[DFT-r2SCAN] LiRbTe (F-43m) (remark: doubtful): hole effective mass (harmonic mean over directions) = 6.445 mₑ
[SevenNet-l3i5 (machine-learned potential)] Hf2ZrCN2 (P3m1), -1.5% uniaxial strain along [11-20]: mean atomic volume = 12.1 Å3/atom
[DFT-PBEsol] zinc-blende GaN (F-43m): orientationally averaged electronic relative permittivity εr,∞ = 6.011, polarization-averaged long-wavelength refractive index = 2.452, ne − no = 0.000; vs observed: electronic permittivity = 5.35 (zinc blende, single crystal, 300 K), refractive index = 2.312 (cubic, extrapolated to infinite wavelength)
[DFT-r2SCAN] Ga₂Al₃P₂Bi₃ (R3m, #160) (remark: without LO-TO splitting): highest optical phonon frequency at Γ = 354 1/cm